First-principles data

When a neutral Sr-site vacancy in Ca5Sr2Ba5 (space group C2/m) (36-atom supercell) is calculated with r2SCAN, the N(E) within ~0.4 eV of EF is 1.459 states/eV per atom. We ran PBEsol on W6Ta(10-10) surface (space group R-3) (6.8 Å slab) and found that its surface formation energy is 3.79 J/m². When Co2SrSb2(101) surface (space group I4/mmm) (12.0 Å slab) is calculated with HISS (remark: doubtful), the vacuum work function is 5.18 eV. We ran PET-OMat-S (machine-learned potential) on Ag8P (space group I4/mmm) and found that its elastic modulus C44 is 31.35 GPa, its VRH Poisson's ratio is 0.418, its vL (polycrystal) is 3.376 km/s, its polycrystalline transverse sound velocity is 1.266 km/s and its θD from the mean sound velocity is 164.4 K.